| Formula | Symmetry | System | Theory | Remark | net magnetic moment of the simulation cell (spin only) [μB] | Maximum site-projected spin moment [μB] |
|---|---|---|---|---|---|---|
| K2NaInP2 | C2/c | Mg(In), site fraction 1/4 | PBE+D3(BJ) | doubtful: the moment doesn't fit the electron count, so bands are partly filled on this k-mesh | 0.653 | 0.056 |